Computed values

We ran r²SCAN+rVV10 on monoclinic Rb₃LiPu₂S₆ [C2/m] and found that its sizes of spin moments (with spin-orbit coupling, Pu) is 3.83 μB and its net spin moment (with spin-orbit coupling) is 7.72 μB per formula unit. When orthorhombic Ba₂PdCu₃ [Fmmm] is calculated with DFT (r2SCAN), the mean Bader basin volume (Ba) is 27.4 Å³, the mean Bader basin volume (Pd) is 28.0 Å³ and the mean Bader basin volume (Cu) is 21.9 Å³. We ran DFT (r2SCAN) on orthorhombic LaMnSi₂ [Cmcm] and found that its shear modulus is 62.0 GPa, its Young's modulus is 150 GPa, its Poisson ratio is 0.21, its density is 5.29 g/cm³, its hydrostatic bulk modulus is 84.8 GPa and its universal anisotropy index is 0.07. When tetragonal Mg₂VO₄ [I4₁/amd] is calculated with r²SCAN+U, the electron mass (in the ab plane) is 4.6 m_e and the electron mass (along c) is 21 m_e. When orthorhombic Co₅RhPt₆ [Immm] is calculated with DFT (r2SCAN), the sizes of spin moments (with spin-orbit coupling, Co) is 2.22 μB, the sizes of spin moments (with spin-orbit coupling, Rh) is 0.87 μB, the sizes of spin moments (with spin-orbit coupling, Pt) is 0.38 μB and the net spin moment (with spin-orbit coupling) is 13.55 μB per formula unit. When hexagonal Sc₃CuIn₃Si₂ [P6̄2m] is calculated with DFT (r2SCAN), the interband ε2 (3 eV) is 18 and the interband ε2 (5 eV) is 8.3. We ran r²SCAN+rVV10 on orthorhombic SrIrSb₂ [Immm] and found that its absorption of a small sphere in water (400 to 700 nm) is 15 μm²/μm³ and its absorption of a small sphere in water (700 to 1350 nm) is 7.9 μm²/μm³. When monoclinic Ag₃Pb₂PaSe₆ [C2/m] is calculated with r²SCAN+rVV10, the field gradient Vzz (Pb) is -4.06 ×10²¹ V/m², the field gradient's asymmetry (Pb) is 0.97, the field gradient Vzz (Pa) is 14.0 ×10²¹ V/m² and the field gradient's asymmetry (Pa) is 0.67.